Calculated properties

Formula, Symmetry, System, Method, Result
cubic aluminum phosphide, -, Al-site Mg (Mg_Al), hybrid DFT (HSE06), "nearest-neighbour distance dNN of Mg (neighbour: P), charge 0 2.45 Å; Mg displacement from the ideal lattice site, charge state 0 0.00 Å"
ordered InAs0.25P0.75, P-43m, "interstitial Mg atom (Mg_i), chemically ordered alloy", hybrid DFT (HSE06), "nearest-neighbour distance dNN of Mg (neighbour: P), charge +2 2.54 Å"